First-principles data

| crystal | case | theory | remark | result |
|---|---|---|---|---|
| first transition state in the aqueous cleavage of the Si-Ge bond of Si(OSiH3)2(GeH3)-GeH3 (a cluster model of SiGe under its native oxide) by HF2⁻ | 3 further explicit waters, etchant at 1 mol/L, associative path; at this point: Si-F forms | B3LYP-D4/C-PCM | - | Si–Ge distance to the leaving group 2.389 Å; imaginary frequency (absolute value) 66 1/cm; d(Si–F) of the forming bond 2.274 Å; forming bond–leaving group bond angle 79 degrees |
| second transition state in the aqueous oxidation of the Si-Ge bond of SiHF2-GeH3 (a cluster model of SiGe) by HO2⁻ | 3 further explicit waters, etchant at 1 mol/L, multistep oxidation; at this point: Ge-O forms, Si-Ge breaks, O-O breaks and H transfer | B3LYP-D4/C-PCM | - | Si–Ge distance to the leaving group 2.547 Å; imaginary frequency (absolute value) 401 1/cm |
| first transition state in the aqueous oxidation of the Si-Ge bond of Si(GeH3)2(OH)-GeH3 (a cluster model of SiGe) by peracetic acid | 3 further explicit waters, etchant at 1 mol/L, multistep oxidation; at this point: Si-O forms and 2 H transfers | B3LYP-D4/C-PCM | - | Si–Ge distance to the leaving group 2.408 Å; imaginary frequency (absolute value) 80 1/cm; d(Si–O) of the forming bond 2.188 Å; forming bond–leaving group bond angle 80 degrees |
| third transition state in the aqueous cleavage of the Si-Ge bond of Si(OSiH3)2(GeH3)-GeH3 (a cluster model of SiGe under its native oxide) by HF2⁻ | 3 further explicit waters, etchant at 1 mol/L, associative path; at this point: H transfer | B3LYP-D4/C-PCM | - | Si–Ge distance to the leaving group 4.173 Å; imaginary frequency (absolute value) 905 1/cm |
| the third transition state in the aqueous cleavage of the Si-Ge bond of SiH2(GeH3)-GeH3 (a cluster model of SiGe) by H2F3⁻ | 3 further explicit waters, etchant at 1 mol/L, associative path; at this point: 4 H transfers | B3LYP-D4/C-PCM | - | Si–Ge distance to the leaving group 3.681 Å; imaginary frequency (absolute value) 1140 1/cm |
| first intermediate in the aqueous oxidation of the Si-Ge bond of SiH2(OH)-GeH3 (a cluster model of SiGe) by H2O2 | 3 further explicit waters, etchant at 1 mol/L, multistep oxidation; at this point: adduct | B3LYP-D4/C-PCM | - | Si–Ge distance to the leaving group 2.427 Å |
| intermediate in the aqueous oxidation of the Si-Ge bond of Si(OH)3-GeH3 (a cluster model of SiGe) by HO2⁻ | 3 further explicit waters, etchant at 1 mol/L, multistep oxidation; at this point: adduct | B3LYP-D4/C-PCM | - | Si–Ge distance to the leaving group 2.426 Å |
| the second transition state in the aqueous oxidation of the Si-Ge bond of Si(OH)3-GeH3 (a cluster model of SiGe) by peracetic acid | 3 further explicit waters, etchant at 1 mol/L, multistep oxidation; at this point: H transfer | B3LYP-D4/C-PCM | - | Si–Ge distance to the leaving group 2.420 Å; imaginary frequency (absolute value) 567 1/cm |
| SiGe model cluster Si(GeH3)(OH)2-GeH3 at the second transition state of its silicon–germanium bond scission by NH3 in aqueous medium | 3 further explicit waters, etchant at 1 mol/L, associative path; at this point: Si-Ge breaks | B3LYP-D4/C-PCM | the vibrations don't confirm a saddle | Si–Ge distance to the leaving group 3.439 Å; imaginary frequency (absolute value) 14 1/cm |
| first intermediate in the aqueous cleavage of the Si-Ge bond of SiH2(OH)-Ge(GeH3)3 (a cluster model of SiGe) by F⁻ | 3 further explicit waters, etchant at 1 mol/L, associative path; at this point: adduct | B3LYP-D4/C-PCM | - | Si–Ge distance to the leaving group 2.552 Å; length of the new Si-F bond 1.772 Å; angle between the newly formed bond and the leaving-group bond 176 degrees |
| transition state 1 of the Si(GeH3)(OH)2-GeH3 + OH⁻ reaction in water (Si–Ge scission, cluster model of SiGe) | 3 further explicit waters, etchant at 1 mol/L, associative path; at this point: Si-O forms | B3LYP-D4/C-PCM | - | Si–Ge distance to the leaving group 2.394 Å; imaginary frequency (absolute value) 154 1/cm; d(Si–O) of the forming bond 2.457 Å; forming bond–leaving group bond angle 78 degrees |
| TS1 for Si-Ge hydrolysis of SiH(GeH3)(SiH3)-GeH3 (SiGe cluster model) in water | 3 further explicit waters, in pure water, associative path; at this point: Si-O forms and 2 H transfers | B3LYP-D4/C-PCM | - | Si–Ge distance to the leaving group 2.666 Å; imaginary frequency (absolute value) 470 1/cm; d(Si–O) of the forming bond 1.858 Å; forming bond–leaving group bond angle 176 degrees |
| intermediate 2 of the SiF3-GeH3 + OH⁻ reaction in water (Si–Ge scission, cluster model of SiGe) | 3 further explicit waters, etchant at 1 mol/L, associative path; at this point: adduct | B3LYP-D4/C-PCM | - | Si–Ge distance to the leaving group 2.394 Å; length of the new Si-O bond 1.683 Å; angle between the newly formed bond and the leaving-group bond 124 degrees |
| the first transition state in the aqueous cleavage of the Si-Ge bond of Si(GeH3)(OH)2-GeH3 (a cluster model of SiGe) by water (helped by NH3) | 3 further explicit waters, etchant at 1 mol/L, associative path; at this point: Si-O forms | B3LYP-D4/C-PCM | - | Si–Ge distance to the leaving group 2.406 Å; imaginary frequency (absolute value) 86 1/cm; d(Si–O) of the forming bond 2.121 Å; forming bond–leaving group bond angle 85 degrees |
| intermediate 2 of the Si(GeH3)(OH)2-GeH3 + HF2⁻ reaction in water (Si–Ge scission, cluster model of SiGe) | no further explicit waters, etchant at 1 mol/L, associative path; at this point: with the bond broken and a new group on the center | B3LYP-D4/C-PCM | - | Si–Ge distance to the leaving group 4.250 Å; length of the new Si-F bond 1.629 Å; angle between the newly formed bond and the leaving-group bond 90 degrees |
| intermediate in the aqueous oxidation of the Si-Ge bond of SiH3-GeH3 (a cluster model of SiGe) by H2O2 | 3 further explicit waters, etchant at 1 mol/L, multistep oxidation; at this point: adduct | B3LYP-D4/C-PCM | - | Si–Ge distance to the leaving group 2.408 Å; length of the new Si-O bond 2.046 Å; angle between the newly formed bond and the leaving-group bond 84 degrees |